Simulation summary

crystal & theory & result \\
\hline
Ti(0001)/GeAsSe(001) stack & r2SCAN+rVV10 & minimum distance across the interface d_min 2.43 Å; interfacial dipole -0.288 eV \\
RbAu(110)/trigonal SiO₂(011̄1) stack & r2SCAN+rVV10 & minimum distance across the interface d_min 2.31 Å \\
Pb(100)/TeO₃(112̄0) stack, fit 2 & r2SCAN+rVV10 & minimum distance across the interface d_min 2.19 Å; interfacial dipole -4.11 eV \\
Ta₅B₆(010)/AlSb(110) stack & r2SCAN+rVV10 & minimum distance across the interface d_min 2.06 Å \\
YB₁₂(110)/YF₃(010) stack & r2SCAN+rVV10 & minimum distance across the interface d_min 2.34 Å; interfacial dipole -0.348 eV \\
LiC(101)/B₄C(010) stack & r2SCAN+rVV10 & minimum distance across the interface d_min 1.54 Å \\
AuSn(101̄0)/CaHI(001) stack & r2SCAN+rVV10 & minimum distance across the interface d_min 3.42 Å; interfacial dipole 0.287 eV \\
trigonal GeO₂(101̄0)/Ca₃Ti₂O₇(110) stack & r2SCAN+rVV10 & minimum distance across the interface d_min 1.75 Å \\